Computed values

Ni5CuGa4 (space group P4/mmm), -2.4% biaxial strain in the (001) plane; DFT (PBEsol); calculated band gap 0.00 eV